DFT results

1. amorphous Sn54Mg26Ga20 oxide: r2SCAN with HSE06's shift (remark: a learned potential made the glass) calculated optical band gap (Tauc) 2.75 eV, refractive index n at λ = 633 nm 1.961
2. a-Se-Sb-Si-As (20 at.% Sb, 17 at.% Si and 11 at.% As, balance Se): DFT-HSE06 (remark: a learned potential made the glass) calculated E$_{g}$ excluding tail states 2.21 eV
3. a-Te-Sb-In (30 at.% Sb and 7 at.% In, balance Te): DFT-r2SCAN (remark: a learned potential made the glass) DC dielectric constant 39.5
4. amorphous Hf58Y20Nb16Zr6 oxide: r2SCAN with HSE06's shift (remark: a learned potential made the glass) calculated optical band gap (Tauc) 4.38 eV, refractive index n at λ = 633 nm 2.121
5. amorphous In49Sn27Zn24 oxide: r2SCAN with HSE06's shift (remark: a learned potential made the glass) refractive index n at λ = 633 nm 2.125
6. amorphous aluminum calcium oxide (Al$_{0.57}$Ca$_{0.43}$O$_{1.285}$): r2SCAN with HSE06's shift (remark: a learned potential made the glass) calculated optical band gap (Tauc) 5.41 eV, refractive index n at λ = 633 nm 1.700
7. amorphous In47Zn30Zr23 oxide: r2SCAN+rVV10 (remark: a learned potential made the glass) density 6.138 g/cm3, modulus of elasticity in tension 103 GPa, average coordination number of the cations 5.32, mean bond length 2.107 Å, ΔE$_{form}$ -2.22 eV per atom
8. a-Ge-Te-Sb-S (27 at.% Te, 25 at.% Sb and 15 at.% S, balance Ge): r2SCAN+rVV10 (remark: a learned potential made the glass) density 5.281 g/cm3, modulus of elasticity in tension 30.5 GPa, average coordination number 2.96, mean bond length 2.657 Å, ΔE$_{form}$ 0.0109 eV per atom
9. a-Se-As-Ge (29 at.% As and 22 at.% Ge, balance Se): r2SCAN with HSE06's shift (remark: a learned potential made the glass; this method failed a lab check: Tauc gap, between like materials) calculated optical band gap (Tauc) 1.30 eV
10. W-Si amorphous alloy (24 at.% Si, balance W): DFT-r2SCAN (remark: a learned potential made the glass) density 15.77 g/cm3, average coordination number 12.4, mean bond length 2.813 Å, ΔE$_{form}$ 0.189 eV per atom
11. Mo-Ir-Zr amorphous alloy (26 at.% Ir and 11 at.% Zr, balance Mo): DFT-r2SCAN (remark: a learned potential made the glass) density 12.24 g/cm3, average coordination number 12.6, mean bond length 2.877 Å, ΔE$_{form}$ -0.0294 eV per atom
12. amorphous lanthanum titanium tellurium oxide (La$_{0.34}$Ti$_{0.13}$Te$_{0.53}$O$_{1.83}$): r2SCAN+rVV10 (remark: a learned potential made the glass) density 5.442 g/cm3, modulus of elasticity in tension 51.5 GPa, average coordination number of the cations 5.23, mean bond length 2.222 Å, ΔE$_{form}$ -2.29 eV per atom
13. a-Zr-Ta-Ba-O (cation ratio Zr:Ta:Ba = 77:16:7): DFT-r2SCAN (remark: a learned potential made the glass) DC dielectric constant 22.7
14. amorphous aluminum silicon hafnium zirconium oxide (Al$_{0.39}$Si$_{0.31}$Hf$_{0.21}$Zr$_{0.09}$O$_{1.805}$): r2SCAN+rVV10 (remark: a learned potential made the glass) density 4.592 g/cm3, modulus of elasticity in tension 120 GPa, average coordination number of the cations 4.88, mean bond length 1.880 Å, ΔE$_{form}$ -3.26 eV per atom
15. Co-Fe-Y amorphous alloy (14 at.% Fe and 11 at.% Y, balance Co): DFT-r2SCAN (remark: a learned potential made the glass) density 7.860 g/cm3, average coordination number 12.4, mean bond length 2.636 Å, ΔE$_{form}$ 0.0295 eV per atom
16. a-As-Se-Te-Sb-Ge (22 at.% Se, 18 at.% Te, 17 at.% Sb and 6 at.% Ge, balance As): DFT-HSE06 (remark: a learned potential made the glass) calculated E$_{g}$ excluding tail states 1.53 eV
17. a-Se-Ge-Sb-Te (24 at.% Ge, 19 at.% Sb and 14 at.% Te, balance Se): DFT-r2SCAN (remark: a learned potential made the glass) DC dielectric constant 19.5
18. a-Si$_{22.6}$B$_{17}$O$_{39.9}$N$_{20.5}$: r2SCAN+rVV10 (remark: a learned potential made the glass) density 2.283 g/cm3, modulus of elasticity in tension 93.7 GPa, average coordination number of the cations 3.53, mean bond length 1.575 Å, ΔE$_{form}$ -2.08 eV per atom
19. amorphous Si77Al18Ba5 oxide: DFT-r2SCAN (remark: a learned potential made the glass) DC dielectric constant 4.89
20. a-Si-Ti-Al-O (cation ratio Si:Ti:Al = 85:9:6): DFT-HSE06 (remark: a learned potential made the glass) calculated bandgap energy with band tails included 5.08 eV
21. amorphous zinc germanium indium tin oxide (Zn$_{0.58}$Ge$_{0.22}$In$_{0.14}$Sn$_{0.06}$O$_{1.35}$): r2SCAN with HSE06's shift (remark: a learned potential made the glass) refractive index n at λ = 633 nm 1.977
22. a-Se-S-Ge-Sb (26 at.% S, 23 at.% Ge and 22 at.% Sb, balance Se): r2SCAN with HSE06's shift (remark: a learned potential made the glass) refractive index n at λ = 1550 nm 3.072
23. amorphous hafnium yttrium strontium oxide (Hf$_{0.7}$Y$_{0.23}$Sr$_{0.07}$O$_{1.815}$): r2SCAN with HSE06's shift (remark: a learned potential made the glass) calculated optical band gap (Tauc) 5.53 eV, refractive index n at λ = 633 nm 2.043
24. a-ITZO (Zn:In:Sn = 70:17:13): r2SCAN+rVV10 (remark: a learned potential made the glass) density 6.138 g/cm3, modulus of elasticity in tension 112 GPa, average coordination number of the cations 4.68, mean bond length 2.037 Å, ΔE$_{form}$ -1.65 eV per atom
25. amorphous gallium zinc oxide (Ga$_{0.53}$Zn$_{0.47}$O$_{1.265}$): DFT-r2SCAN (remark: a learned potential made the glass) DC dielectric constant 11.1
26. amorphous silicon magnesium aluminum oxide (Si$_{0.38}$Mg$_{0.34}$Al$_{0.28}$O$_{1.52}$): r2SCAN with HSE06's shift (remark: a learned potential made the glass) calculated optical band gap (Tauc) 5.95 eV, refractive index n at λ = 633 nm 1.592
27. a-S-Ge-Ga (27 at.% Ge and 19 at.% Ga, balance S): r2SCAN with HSE06's shift (remark: a learned potential made the glass; this method failed a lab check: Tauc gap, between like materials) calculated optical band gap (Tauc) 1.44 eV
28. amorphous titanium tantalum oxide (Ti$_{0.64}$Ta$_{0.36}$O$_{2.18}$): DFT-r2SCAN (remark: a learned potential made the glass) DC dielectric constant 25.4
29. a-SiC$_{1.867}$N$_{0.467}$ (density 2.681 g/cm³): r2SCAN+rVV10 (remark: a learned potential made the glass) modulus of elasticity in tension 248 GPa, average coordination number 3.48, mean bond length 1.724 Å, ΔE$_{form}$ 0.135 eV per atom, pressure -0.48 GPa
30. a-Ge-Sb-Te-Se (27 at.% Sb, 27 at.% Te and 14 at.% Se, balance Ge): r2SCAN with HSE06's shift (remark: a learned potential made the glass) refractive index n at λ = 1550 nm 4.867
31. amorphous Fe77B18Si5: DFT-r2SCAN (remark: a learned potential made the glass) density 7.192 g/cm3, average coordination number 12.1, mean bond length 2.474 Å, ΔE$_{form}$ 0.00103 eV per atom
32. a-IZO (In:Zn = 66:34): r2SCAN+rVV10 (remark: a learned potential made the glass) density 6.457 g/cm3, modulus of elasticity in tension 95.0 GPa, average coordination number of the cations 5.02, mean bond length 2.108 Å, ΔE$_{form}$ -1.70 eV per atom